First-principles data

Task: estimate the r2SCAN+rVV10 result for Ba8AuN2 (C2/c).
Answer: cell volume per atom 50.2 Å³ per atom

Task: estimate the r²SCAN result for tetragonal YAuP₂ (P4/nmm).
Answer: mean Bader charge on yttrium atoms 1.82 e, mean Bader charge on gold atoms -0.19 e and mean Bader charge on phosphorus atoms -0.81 e

Task: estimate the r²SCAN result for Pd2Cu5Al (Pbam).
Answer: cell volume per atom 12.6 Å³ per atom

Task: estimate the r2SCAN+U result for AgCu3Mn4O12 (Im-3).
Answer: manganese electric field gradient (EFG) asymmetry parameter 0.00, absolute value of the nuclear quadrupole coupling constant of manganese 1.66 MHz, highest pure quadrupole resonance frequency of manganese 0.498 MHz, principal component of the electric field gradient at the oxygen site -7.74 ×10²¹ V/m², oxygen electric field gradient (EFG) asymmetry parameter 0.88 and absolute value of the nuclear quadrupole coupling constant of oxygen 4.79 MHz